Simulation summary

[DFT-HSE06] BiIrTi6 (Pm-3), +1% (001) biaxial strain: density of states within about 0.2 eV of the Fermi level = 0.435 states/eV per atom, energy relative to the unstrained cell = 2.919 meV/atom, mean in-plane stress, positive in tension = 2.777 GPa
[PBEsol+SOC] MnAgO2 (C2/m) (remark: not the ground state): density of states within about 0.2 eV of the Fermi level = 0.115 states/eV per atom, largest spin moment on one atom = 3.594 μB, largest orbital moment on one atom, in size = 0.005 μB
[DFT-HSE06] AlZnTa2 (I4/mmm), in the unit cell of Ta2AuAl: density of states within about 0.2 eV of the Fermi level = 0.384 states/eV per atom
[DFT-r2SCAN] Fe7Mn (Fm-3m): density of states within about 0.2 eV of the Fermi level = 0.739 states/eV per atom, spin polarisation near the Fermi level = -62.96 %, largest spin moment on one atom = 3.567 μB
[DFT-r2SCAN] MgHf2C (P63/mmc): density of states within about 0.2 eV of the Fermi level = 0.560 states/eV per atom
[DFT-PBEsol] WVNb (Imma): density of states within about 0.2 eV of the Fermi level = 0.474 states/eV per atom, shear modulus (Hill average) = 88.60 GPa, Young's modulus (Hill average) = 235.9 GPa, Drude plasma energy (mean over directions) = 4.363 eV, resistivity times mean free path, ρλ (mean over directions) = 13.81 10⁻¹⁶ Ω m², Poisson's ratio (Hill average) = 0.331
[OFR2] Sc2HfAg (P4/mmm): density of states within about 0.2 eV of the Fermi level = 1.073 states/eV per atom, mean Fermi velocity = 2.688 10⁵ m/s
[DFT-r2SCAN] PdTe2 (P-3m1), -2.25% [0001] uniaxial strain, lateral dimensions fixed: density of states within about 0.2 eV of the Fermi level = 0.470 states/eV per atom, mean Fermi velocity = 6.666 10⁵ m/s, energy relative to the unstrained cell = 2.353 meV/atom, uniaxial stress, positive in tension = -1.384 GPa
[DFT (LDA)] GaMo4GeC2 (P-6m2): density of states within about 0.2 eV of the Fermi level = 0.528 states/eV per atom
[DFT-HSE06] InAgAuSn (P42/mmc): density of states within about 0.2 eV of the Fermi level = 0.343 states/eV per atom
[DFT-r2SCAN] CuCoZr4 (Cmmm): density of states within about 0.2 eV of the Fermi level = 0.657 states/eV per atom
[vdW-DF-cx] NbZrSe4 (P2/m): density of states within about 0.2 eV of the Fermi level = 0.454 states/eV per atom
[DFT-HSE06] SnZr4PN2 (P-6m2): density of states within about 0.2 eV of the Fermi level = 0.267 states/eV per atom, shear modulus (Hill average) = 94.68 GPa, Young's modulus (Hill average) = 239.2 GPa, elastic constant C11 = 267.0 GPa, elastic constant C12 = 117.1 GPa, elastic constant C13 = 110.8 GPa
[r2SCAN+SOC] WZr4 (I4/m), in the unit cell of Ta4W: density of states within about 0.2 eV of the Fermi level = 1.038 states/eV per atom
[DFT-r2SCAN] ZrSi2 (Cmcm), +1.5% uniaxial strain along [100]: density of states within about 0.2 eV of the Fermi level = 0.245 states/eV per atom, energy relative to the unstrained cell = 2.423 meV/atom, uniaxial stress, positive in tension = 3.064 GPa
[DFT-HSE06] PdV3Ti2 (R-3m), in the unit cell of Ti2V3Ni: density of states within about 0.2 eV of the Fermi level = 0.580 states/eV per atom
[GAM] HfRhNiCu (Pmmm), +1.6% biaxial strain in the (001) plane, other dimensions held: density of states within about 0.2 eV of the Fermi level = 0.320 states/eV per atom, mean Fermi velocity = 2.906 10⁵ m/s, energy relative to the unstrained cell = 7.474 meV/atom, mean in-plane stress, positive in tension = 5.357 GPa
[SCAN+rVV10] HfIn3N4 (Pm-3m), +0.8% biaxial strain in the (110) plane: density of states within about 0.2 eV of the Fermi level = 0.261 states/eV per atom, energy relative to the unstrained cell = 0.887 meV/atom, mean in-plane stress, positive in tension = 2.017 GPa
[PBEsol+SOC] CoLaP (I41md), -0.8% (001) biaxial strain: density of states within about 0.2 eV of the Fermi level = 1.008 states/eV per atom
[DFT-HSE06] Au2RbNa (P4/mmm): density of states within about 0.2 eV of the Fermi level = 0.110 states/eV per atom
[WC] HfTiN (P3m1): density of states within about 0.2 eV of the Fermi level = 0.989 states/eV per atom, mean Fermi velocity = 2.357 10⁵ m/s
[DFT-PBEsol] In3Sc2Sr (P4/mmm), in the unit cell of CaSc2In3: density of states within about 0.2 eV of the Fermi level = 0.670 states/eV per atom, Drude plasma energy (mean over directions) = 3.111 eV, Drude plasma energy (in the basal plane) = 3.522 eV, Drude plasma energy (along c) = 2.055 eV, resistivity times mean free path, ρλ (mean over directions) = 22.24 10⁻¹⁶ Ω m², resistivity times mean free path, ρλ (in the basal plane) = 17.09 10⁻¹⁶ Ω m²
[DFT-r2SCAN] CuNiP2 (P-3m1): density of states within about 0.2 eV of the Fermi level = 0.307 states/eV per atom, mean Fermi velocity = 6.986 10⁵ m/s
[DFT (LDA)] Pd2P (Fm-3m): density of states within about 0.2 eV of the Fermi level = 0.663 states/eV per atom, mean Fermi velocity = 5.805 10⁵ m/s